Y,Sc-codoped polar orthorhombic (Pca2_1) Hf0.5Zr0.5O2 with Y on 3.12% and Sc on 3.12% of the cation sites and compensating vacancies on 1.56% of the O sites, stress-free, Hf15Zr15YScO63 SQS supercell, one configuration
functional: r²SCAN+rVV10
effective CN of Sc: 5.8
average bond distance of Sc to its bonded neighbors: 2.116 Å
effective CN of O: 3.4
average bond distance of O to its bonded neighbors: 2.137 Å

the gas-phase dissociation TaOCl3⁺ → TaCl3 + O⁺
functional: ωB97M-V//ωB97X-D3(BJ)
remark: not checked against measurements; a ground state's spin is unsure; spin-contaminated
dissociation energy at 0 K: 10.33 eV